DFT results

Q: What does a mean-field microkinetic model on rev-vdW-DF2 (worse than guessing on published processes) give for thermal ALD of NbSi2 on Si-terminated NbSi2(10-12) using NbF5, SiCl4 and H2 in sequence (doses: 10 Pa for 2 s then 100 Pa for 10 s then 100 Pa for 10 s, with 5 s purges) (remark: this model missed its lab check; saturation is unsure, as dense layers rebuild the surface; no growth of NbSi2; that may be false, as this functional puts deposition too far uphill)?
A: The net growth per cycle (GPC) of Nb at 400 °C is -0.036 atoms/nm² and the net growth per cycle (GPC) of Si at 400 °C is -0.072 atoms/nm².